## Sc2Sb (P4/nmm), (101) surface, 11.0 Å film
DFT (PBEsol) results
electronic DOS in a window of about ±0.2 eV centered on the Fermi energy: 1.468 states/eV per atom

## rhombohedral TiCoSi4 (R-3m, #166), (11-20) facet, d_slab = 5.4 Å
r2SCAN meta-GGA results
electronic DOS in a window of about ±0.2 eV centered on the Fermi energy: 0.528 states/eV per atom

## cubic TiNb3 (Fm-3m, #225), (110) facet, d_slab = 18.4 Å
OFR2 results
remark: doubtful
electronic DOS in a window of about ±0.2 eV centered on the Fermi energy: 1.728 states/eV per atom

## monoclinic Ti2Sn3S6Se4 (C2/m, #12), two-dimensional crystal, 1-layer
rVV10 results
electronic DOS in a window of about ±0.2 eV centered on the Fermi energy: 0.168 states/eV per atom

## tetragonal Sc5Co4Cu (P4/mmm, #123)
HISS results
electronic DOS in a window of about ±0.2 eV centered on the Fermi energy: 0.241 states/eV per atom

## Sc2Al3Ge2, (100) slab, ≈10-Å-thick layer with the outermost Al substituted by Mg, indices in the ordered crystal's lattice basis
DFT-LDA results
electronic DOS in a window of about ±0.2 eV centered on the Fermi energy: 0.404 states/eV per atom

## CaPtAl (Pbcm), (010) surface, 3.8 Å film
BEEF-vdW results
electronic DOS in a window of about ±0.2 eV centered on the Fermi energy: 0.680 states/eV per atom

## hexagonal TiPdGe (P-6m2, #187), (11-20) facet, d_slab = 10.6 Å
HSE06 hybrid DFT results
electronic DOS in a window of about ±0.2 eV centered on the Fermi energy: 0.204 states/eV per atom